First-principles data

Crystal & Space group & System & Method & Remark & Result \\
\hline
Pb$_4$Hf$_3$TiO$_{12}$ & Pm & Al dopant on a Pb site (site 3 of 3), 1 in 8 & DFT-r2SCAN & - & substitution energy -0.55 eV \\
KAuBr$_3$ & C2/m & - & HISS & - & mean electron mass 0.37 electron masses \\
W2N3 & Cm & Sn substituting for W (site 1 of 3), 1 in 12 & DFT-r2SCAN & - & density of states within about 0.4 eV of the Fermi level 0.185 states/eV per atom \\
titanium & P6/mmm & substitutional Cr impurity (11-fold site), 1 in 36 & DFT-r2SCAN & - & substitution energy 1.16 eV \\
HfSnS$_4$ & P3m1 & Lu dopant on a Hf site (site 1 of 2), 1 in 6 & optB88-vdW & - & calculated widest gap near the Fermi level 0.571 eV; calculated gap between filled and empty levels 0.000 eV \\
IrCo$_5$Ni(100) surface & I4mm & 6.3 Å film & BLYP & - & density of states within about 0.2 eV of the Fermi level 1.227 states/eV per atom; spin polarisation near the Fermi level -51.13 %; largest spin moment on one atom 1.867 μB \\
Ru$_2$Ni$_3$Si$_5$ & Cmmm & - & vdW-DF3-opt2 & - & calculated band gap 0.00 eV \\
WPd$_{12}$In$_3$ & P4/mmm & neutral antisite In on the Pd sublattice (site 1 of 5), 32-atom cell, from the pure elements & DFT-HSE06 & doubtful: it includes the strain energy of another functional's geometry & defect formation energy 0.79 eV \\